Calculated properties

With r²SCAN, we obtain for monoclinic Cs₂AuICl₆ in C2/m, no. 12 a density of 3.73 g/cm^3, a decomposition energy ΔE_d (compound minus competing phases) of -6 meV per atom and a cohesive energy (E_coh) of 2.62 eV/atom.

With r²SCAN, we obtain for CaPt5Sn in R-3m a density of 14.69 g/cm^3, a decomposition energy ΔE_d (compound minus competing phases) of 86 meV per atom, a cohesive energy (E_coh) of 5.40 eV/atom and an electronic DOS g(E_F) of 0.78 per eV per atom.

Calculations on trigonal Li₂BaO₂ in P-3m1, no. 164 with r²SCAN+rVV10 yield a density of 4.47 g/cm^3, a decomposition energy ΔE_d (compound minus competing phases) of 133 meV per atom and a cohesive energy (E_coh) of 4.44 eV/atom.

Calculations on orthorhombic Ag₂S in Cmcm, no. 63 with r²SCAN+rVV10 yield a density of 7.09 g/cm^3, a decomposition energy ΔE_d (compound minus competing phases) of -46 meV per atom and a cohesive energy (E_coh) of 3.25 eV/atom. Measurements on Ag2S (P21/c) find a cohesive energy of 3.03 eV per atom (heats of formation). Measurements on Ag2S (acanthite, III, monoclinic, P21/c) find a density of 7.248 g/cm³ (298 K, X-ray density).